When MoF6 adsorbed on β-Si₃N₄(0001) with Cl and NH coverages of 6.0 and 6.0 nm⁻² (supercell area of 1.50 nm²) is calculated with r2SCAN+rVV10, the shortest distance from the molecule's F to the surface's Cl is 3.14 Å and the net charge of the adsorbed molecule by Bader charge analysis is -0.03 e.

When the reaction O-H* + RuO4 → O-RuO3(OH)* on (3 OH + 1 H₂O) per 4 top Ga atoms on GaN(0001) (supercell area of 1.05 nm²) is calculated with optB88-vdW//r2SCAN+rVV10 (remark: not checked against measurements; other bonds change too; the polar slab has an unscreened field; the slab has a lower form), the ΔE, separated reactants → adsorbed products, annealed surface is 0.31 eV.

We ran rev-vdW-DF2//r2SCAN+rVV10 on (cyclopentadienyl)trimethoxohafnium adsorbed on a full inhibitor layer of butanethiol (bound by BuSH + OH* → C4H9S* + H2O; 3.3 per nm²), less one molecule per cell, on a-HfO₂ with an OH site density of 6.7 sites/nm² (supercell area of 1.19 nm²) (remark: not checked against measurements; one patch of a glass that a learned potential made) and found that its adsorption energy for molecular (undissociated) adsorption, negative if favorable is -1.25 eV.

When the reaction Si2H6 → SiH2(SiH3)* + H* on Ge(100)-2×1:H, with a single H on every dimer atom (supercell area of 1.28 nm²) is calculated with HSE06-D3(BJ)//r2SCAN+rVV10 (remark: not checked against measurements), the reaction energy with the products still adsorbed, referenced to the separated reactants is -0.47 eV.